Simulation summary

- beta-gallium(III) oxide in C2/m, #12, Siᵢ defect: DD-RSH-CAM Si–O nearest-neighbour bond length for charge +4 1.62 Å, Si–O nearest-neighbour bond length for charge +2 1.68 Å, Si–O nearest-neighbour bond length for charge 0 1.69 Å
- ordered Hf₀.₅Zr₀.₅O₂ in P2₁, #4, Si(Zr) defect, alloy with an ordered atomic arrangement: r2SCAN Si–O nearest-neighbour bond length for charge 0 1.74 Å, off-center displacement of Si (charge state 0) 0.26 Å, Si–O nearest-neighbour bond length for charge -1 1.69 Å, off-center displacement of Si (charge state -1) 0.58 Å, Si–O nearest-neighbour bond length for charge -2 1.76 Å, off-center displacement of Si (charge state -2) 0.49 Å